As4Se4 in P21/c by r²SCAN+D4 -> magnetic moment 0.00 μB/atom
orthorhombic Au1 N1 Sr2 in Cmcm by DFT-r2SCAN -> magnetic moment 0.00 μB/atom